Computed values

Task: estimate the ωB97M-V/SMD//B3LYP-D4 with no outer waters result for the aqueous equilibrium [Fe(C2O4)(H2O)4]⁺ + C2O4²⁻ ⇌ [Fe(C2O4)2(H2O)2]⁻ + 2 H2O (ligand, in any protonation state: oxalate) (remark: this method missed its lab check; the method's mean absolute error on like measurements is 8.1 log units).
Answer: binding constant expressed as log10 K at 25 °C 20.5 and standard Gibbs free energy change for the reaction at 25 °C -116.8 kJ/mol

Q: What does r2SCAN-D4/SMD//B3LYP-D4 with no outer waters give for [Ga(H₂O)₆]³⁺(aq) + C₅H₇O₂⁻(aq) ⇌ [Ga(C₅H₇O₂)(H₂O)₄]²⁺(aq) + 2 H₂O (ligand, in any protonation state: acetylacetonate) (remark: the same calculation in ωB97M-V/SMD missed its lab check; the method's mean absolute error on like measurements is 8.8 log units)?
A: The binding constant expressed as log10 K at 25 °C is 24.1.

Task: estimate the ωB97M-V/SMD//B3LYP-D4 with 12 explicit outer waters result for the aqueous equilibrium [Cd(H2O)7]²⁺ + C4H4O6²⁻ ⇌ [Cd(C4H4O6)(H2O)5] + 2 H2O (ligand, in any protonation state: L-tartrate) (remark: this method missed its lab check; the method's mean absolute error on like measurements is 1.8 log units).
Answer: binding constant expressed as log10 K at 25 °C 3.5 and standard Gibbs free energy change for the reaction at 25 °C -20.2 kJ/mol

Q: What does PBE0-D3(BJ)/SMD//B3LYP-D4 with no outer waters give for the binding of C₂O₄²⁻ to [Fe(H₂O)₆]³⁺ in water to give [Fe(C₂O₄)(H₂O)₄]⁺ and 2 H₂O (ligand, in any protonation state: oxalate) (remark: the same calculation in ωB97M-V/SMD missed its lab check; the method's mean absolute error on like measurements is 8.8 log units)?
A: The binding constant expressed as log10 K at 25 °C is 26.9.

Task: estimate the PBE0-D3(BJ)/SMD//B3LYP-D4 with 12 explicit outer waters result for the displacement of one H₂O from aqueous [Fe(H₂O)₆]³⁺ by F⁻ to form [FeF(H₂O)₅]²⁺ (remark: the same calculation in ωB97M-V/SMD missed its lab check; the method's mean absolute error on like measurements is 2.2 log units).
Answer: binding constant expressed as log10 K at 25 °C 3.1

Q: What does PBE0-D3(BJ)/SMD//B3LYP-D4 with no outer waters give for the aqueous equilibrium [Cu(H2O)4]⁺ + N2H4 ⇌ [Cu(N2H4)(H2O)2]⁺ + 2 H2O (ligand, in any protonation state: hydrazine) (remark: the same calculation in ωB97M-V/SMD missed its lab check; the method's mean absolute error on like measurements is 8.8 log units)?
A: The binding constant expressed as log10 K at 25 °C is 8.1.

Task: estimate the PBE0-D3(BJ)/SMD//B3LYP-D4 with 12 explicit outer waters result for [Sr(H₂O)₉]²⁺ + H₂PO₄⁻ = [Sr(H₂PO₄)(H₂O)₇]⁺ + 2 H₂O (aqueous) (ligand, in any protonation state: phosphate) (remark: the same calculation in ωB97M-V/SMD missed its lab check; the method's mean absolute error on like measurements is 2.2 log units).
Answer: binding constant expressed as log10 K at 25 °C 1.1

Task: estimate the ωB97M-V/SMD//B3LYP-D4 with 12 explicit outer waters result for the ligand exchange reaction [Mn(H₂O)₆]²⁺ + C₃H₄N₂ → [Mn(C₃H₄N₂)(H₂O)₅]²⁺ + H₂O in water (ligand, in any protonation state: imidazole) (remark: this method missed its lab check; the method's mean absolute error on like measurements is 1.8 log units).
Answer: binding constant expressed as log10 K at 25 °C 2.0 and standard Gibbs free energy change for the reaction at 25 °C -11.3 kJ/mol

Q: What does ωB97M-V/SMD//B3LYP-D4 with 12 explicit outer waters give for the aqueous equilibrium [Fe(CN)5(H2O)]³⁻ + CN⁻ ⇌ [Fe(CN)6]⁴⁻ + H2O (ligand, in any protonation state: cyanide) (remark: this method missed its lab check; the method's mean absolute error on like measurements is 1.8 log units; a species may have a lower form)?
A: The binding constant expressed as log10 K at 25 °C is 6.7 and the standard Gibbs free energy change for the reaction at 25 °C is -38.1 kJ/mol.

Task: estimate the ωB97M-V/SMD//B3LYP-D4 with 12 explicit outer waters result for aqueous complex formation ([Ni(H₂O)₆]^2+ + C₃H₅NO₂S^2- = [Ni(C₃H₅NO₂S)(H₂O)₃] + 3 H₂O) (ligand, in any protonation state: L-cysteinate) (remark: this method missed its lab check; the method's mean absolute error on like measurements is 1.8 log units).
Answer: binding constant expressed as log10 K at 25 °C 14.8 and standard Gibbs free energy change for the reaction at 25 °C -84.7 kJ/mol

Task: estimate the ωB97M-V/C-PCM//B3LYP-D4 with no outer waters result for [Zn(H₂O)₆]²⁺ + C₆H₄NO₂⁻ = [Zn(C₆H₄NO₂)(H₂O)₄]⁺ + 2 H₂O (aqueous) (ligand, in any protonation state: picolinate) (remark: the same calculation in ωB97M-V/SMD missed its lab check).
Answer: binding constant expressed as log10 K at 25 °C 15.8

Task: estimate the ωB97M-V/SMD//B3LYP-D4 with no outer waters result for the binding of C₂H₆O₇P₂²⁻ to [Co(H₂O)₆]³⁺ in water to give [Co(C₂H₆O₇P₂)(H₂O)₄]⁺ and 2 H₂O (ligand, in any protonation state: 1-hydroxyethane-1,1-diphosphonate) (remark: this method missed its lab check; the method's mean absolute error on like measurements is 8.1 log units).
Answer: binding constant expressed as log10 K at 25 °C 27.2 and standard Gibbs free energy change for the reaction at 25 °C -155.1 kJ/mol